| compound | symmetry | functional | remark | excess enthalpy over a mechanical mixture of P63mc CdSe and P63mc MgSe [meV/atom] |
|---|---|---|---|---|
| Mg5CdSe6 | P31m | SCAN+rVV10 | doubtful: it includes the strain energy of another functional's geometry | 0.636 |
| monoclinic ordered Mg₀.₅Cd₀.₅Se | Cm | optB88-vdW | doubtful: it includes the strain energy of another functional's geometry | 2.556 |